Computed values

According to r2SCAN+rVV10, trigonal ArCr₂CCl₂ [P3̄m1, trigonal] has a magnetic moment of 0.00 μ_B/atom. According to r2SCAN+rVV10, triclinic WScCuCl₇ [P1̄, triclinic] has a magnetic moment of 0.00 μ_B/atom. According to DFT (r2SCAN), triclinic Ni₃Mg₅Li₂O₁₀ [P1̄, triclinic] (remark: the magnetic order is undecided) has a magnetic moment of 0.20 μ_B/atom. According to DFT (r2SCAN), monoclinic ZnNaH₃ [C2/c, monoclinic] has a magnetic moment of 0.00 μ_B/atom. According to HSEsol, trigonal Be₂CaP₂ [P3̄m1, trigonal] has a magnetic moment of 0.00 μ_B/atom. At the DFT (PBE) level, orthorhombic ordered Zr₁.₅Ti₀.₅Ni [Fmm2, orthorhombic] shows a magnetic moment of 0.00 μ_B/atom. According to DFT (PBE), orthorhombic Al₂BeSeS₃ [Imm2, orthorhombic] has a magnetic moment of 0.00 μ_B/atom. According to r2SCAN+rVV10, triclinic AuNaBr₄ [P1̄, triclinic] has a magnetic moment of 0.00 μ_B/atom. According to DFT (PBE), KO [P-62m] has a magnetic moment of 0.00 μ_B/atom. According to r2SCANh, NaAlS2 [I-42d] has a magnetic moment of 0.00 μ_B/atom. At the DFT (PBE) level, OsRe2S4Cl2 [C2/m] shows a magnetic moment of 0.00 μ_B/atom. At the DFT (PBE) level, ReMn3H2 [P-3m1] shows a magnetic moment of 0.00 μ_B/atom. According to DFT (r2SCAN), ScPdIn2 [Cmcm] has a magnetic moment of 0.00 μ_B/atom. At the DFT (PBE) level, tetragonal Ge₂SiO₆ [I4̄2d, tetragonal] shows a magnetic moment of 0.00 μ_B/atom. At the BEEF-vdW level, LaYCI2 [R3m] shows a magnetic moment of 0.00 μ_B/atom. At the r2SCAN+rVV10 level, FeCrF6 [R-3] shows a magnetic moment of 0.25 μ_B/atom. At the r2SCAN+U level, tetragonal CoF₄ [I4/mmm, tetragonal] (remark: the magnetic order is undecided) shows a magnetic moment of 0.00 μ_B/atom. According to HSEsol, SrLu2ZnO5 [Immm] has a magnetic moment of 0.00 μ_B/atom. According to r2SCAN+D4, monoclinic As₂O₃ [Cc, monoclinic] has a magnetic moment of 0.00 μ_B/atom. According to r2SCAN+U, A-site-ordered perovskite Cr₄Cu₃YO₁₂ has a magnetic moment of 0.00 μ_B/atom. At the r2SCAN+U level, Cs4Mn3V4O15 [R3] shows a magnetic moment of 0.00 μ_B/atom. According to HSEsol, tetragonal AuCsCl₃ perovskite [I4/mmm, tetragonal] has a magnetic moment of 0.00 μ_B/atom. According to r2SCAN+U, ζ-V₂O₅ [C2/m, monoclinic] has a magnetic moment of 0.00 μ_B/atom. At the vdW-DF-cx level, monoclinic Al₂MgH₈ [C2, monoclinic] shows a magnetic moment of 0.00 μ_B/atom. At the r2SCAN+rVV10 level, orthorhombic YH₂BO₄ [Fdd2, orthorhombic] shows a magnetic moment of 0.00 μ_B/atom. At the DFT (r2SCAN) level, Th3Zr2Pt5Sn5 [R3m] shows a magnetic moment of 0.00 μ_B/atom. According to DFT (PBE), cubic Al₃Co₃Si₄ [Im3̄m, cubic] has a magnetic moment of 0.00 μ_B/atom. According to DFT (r2SCAN), cubic YAgCs₂I₆ [Fm3̄m, cubic] has a magnetic moment of 0.00 μ_B/atom. At the DFT (PBE) level, cubic TiK₂TeO₆ [Fm3̄m, cubic] shows a magnetic moment of 0.00 μ_B/atom. According to r2SCAN+U, tetragonal FeLaO₄ [I4₁/amd, tetragonal] (remark: the magnetic order is undecided) has a magnetic moment of 0.50 μ_B/atom. At the DFT (PBE) level, monoclinic PbS₂O₇ [C2/c, monoclinic] shows a magnetic moment of 0.00 μ_B/atom. At the DFT (r2SCAN) level, Mg(N3)2 [Ama2] shows a magnetic moment of 0.00 μ_B/atom.